orthorhombic CuGaSe4Sn (space group Imma) by PET-OMat-S (machine-learned potential) => bulk modulus B0 59 GPa
CsCl-type MoTa, with the lattice vectors of MoW by HSE06 => calculated band gap 0.00 eV
monoclinic I4Li2Mg (space group P2/m) by PET-MAD-S 1.6 (machine-learned potential) => total-energy difference E − E(ordered Cmmm) 59.33 meV/atom
triclinic C8H6N2O2Te4 (space group P-1), P = 1.5 GPa by BEEF-vdW => density of electronic states g(E) within roughly 0.4 eV on either side of the Fermi level 0.075 states/eV per atom
monoclinic CrTe2 (space group C2/m), FM configuration by r2SCAN+SOC => density of electronic states g(E) within roughly 0.4 eV on either side of the Fermi level 0.439 states/eV per atom, largest on-site spin moment 3.032 μ_B, largest single-atom μ_orb (magnitude) 0.012 μ_B
trigonal CdSn2Te4Zn (space group P3m1), biaxially strained by +2% in the (0001) plane by LDA => calculated smallest valence-to-conduction band gap at the same k-point 0.516 eV
Lu2PN2 (space group I4/mmm) by MACE-MPA-0 (machine-learned potential) => atomic volume 17.5 Å³/atom
monoclinic C7H6N2 (space group P2_1), P = 1.5 GPa by LDA => calculated band gap 3.22 eV
orthorhombic ordered ZnP0.5As1.5 (space group Cmc2_1) by r2SCAN => mass per unit volume 4.958 g cm⁻³, average nearest-neighbor distance ⟨dNN⟩ 2.345 angstrom, cell parameter a 11.78 angstrom, unit-cell edge length b 6.795 angstrom, lattice parameter c 6.471 angstrom, mean first-shell distance ⟨R⟩ for the As site 2.332 angstrom
tetragonal Ga4HgInS8 (space group P-42m) by r2SCAN => density of electronic states g(E) within roughly 0.4 eV on either side of the Fermi level 0.179 states/eV per atom
hexagonal F2HTl (space group P6_3/mmc) by RPA@r2SCAN => E_f -1.72 eV/atom
MnAu2Ag6 (space group P-1) by HSE06 => net spin moment 0.52 Bohr magnetons per atom
cubic Cl4Si (space group I-43m), P = 1.5 GPa by r2SCAN+D3(BJ) => reciprocal of the direction-averaged inverse hole effective mass 1.559 mₑ, median photon energy of the optical transitions 10.85 eV
alpha-AgGaO2 (space group R-3m), +2.25% biaxial strain in the (0001) plane, other dimensions held by GLLB-SC => electron band mass 0.33 mₑ
Cd4Zn2S3Te3 (space group Cm) by HSE06 => calculated smallest valence-to-conduction band gap at the same k-point 1.014 eV
monoclinic ordered Y2Se0.5Te2.5 (space group C2/m) by MACE-MPA-0 (machine-learned potential) => bulk modulus B0 29 GPa